First-principles data

| Compound | Space group | Functional | Result | experimental value |
|---|---|---|---|---|
| monoclinic CrI3 | C2/m, No. 12 | r2SCAN+rVV10 | ρ 5.24 g/cc; decomposition energy ΔE_d (compound minus competing phases) -199 meV atom⁻¹; cohesive energy per atom 2.67 eV atom⁻¹ | CrI3 (P3112): density = 5.36 g/cm³ (X-ray); CrI3 (phase not stated): cohesive energy = 2.39 eV per atom (heats of formation) |
| tetragonal Cr7Cs2O16 | P-42m, No. 111 | r²SCAN | mean atomic volume 20 Å³ per atom | - |